ReFeTh$_{2}$B$_{8}$ [Amm2, orthorhombic] by r²SCAN -> mean nearest-neighbour (NN) distance of iron for a coordination number of 11 2.414 Å